DFT results

Within N12, InNiF6 (R-3) (+1.5% uniaxial strain along [0001]) is found to have a magnetic moment of 0.12 μB per atom.